{"formula": "the Al-terminated θ-CuAl2(110) / 8.2 C atoms per nm² / Al2-terminated θ-CuAl2(110) junction", "case": "listed from the bottom up, close-packed rows parallel", "xc": "r2SCAN", "remark": "an idealized interface; a lower structure may exist", "d_min(C-Al) [angstrom]": 1.97, "d_min(C-Cu) [angstrom]": 3.17}
{"formula": "intermetallic TiAl", "sg": "P4/mmm, #123", "case": "C bound to the Ti vacancy, C with 2 Al and 3 Ti neighbors", "xc": "r2SCAN", "remark": "run without spin, though r2SCAN would give the crystal moments", "shortest C-Al interatomic distance [angstrom]": 2.01, "shortest C-Ti interatomic distance [angstrom]": 2.02, "distance from C to the nearest ideal Ti lattice site (vacant) [angstrom]": 1.87}
{"formula": "intermetallic TiAl₃", "sg": "I4/mmm, #139", "case": "interstitial carbon (Cᵢ) diffusion, C adjacent to 4 Al and 2 Ti at the highest saddle for diffusion parallel to the (001) plane", "xc": "r2SCAN", "shortest C-Al interatomic distance [angstrom]": 1.86, "shortest C-Ti interatomic distance [angstrom]": 2.19, "distance from C to the nearest ideal Al lattice site [angstrom]": 1.39, "carbon hopping distance [angstrom]": 2.95}
{"formula": "intermetallic AuAl₂", "sg": "Fm3̄m, #225", "case": "interstitial carbon (Cᵢ) diffusion, rate-limiting transition state for 3D diffusion, C with 2 Al and 1 Au neighbors", "xc": "r2SCAN", "shortest C-Al interatomic distance [angstrom]": 1.90, "shortest C-Au interatomic distance [angstrom]": 2.13, "distance from C to the nearest ideal Al lattice site [angstrom]": 1.59, "carbon hopping distance [angstrom]": 1.49}
{"formula": "C at the asymmetric 35.4° grain boundary (1 -4 1)/(-11 -4 5) (Σ27) in L12 Al3Sc", "case": "lowest-energy structure located, 1.88 solutes per nm²", "xc": "r2SCAN", "d_min(C-Al) [angstrom]": 1.99, "mean Voronoi cell volume of solute C [Å^3]": 10.6}